Compound & Symmetry & Case & Theory & Electronic density of states near the Fermi level (within about 0.2 eV) [states/eV per atom] \\
\hline
Ta2WCN2 & Amm2 & (010) surface, 13.8 Å film & DFT-PBE & 0.445 \\
PtTiSe₃Te & Cm & - & PBE+D3(BJ) & 0.276 \\